{"compound": "SrCrSb", "space_group": "P4/nmm", "method": "r2SCAN+rVV10", "cell volume per atom [A^3/atom]": 27.2}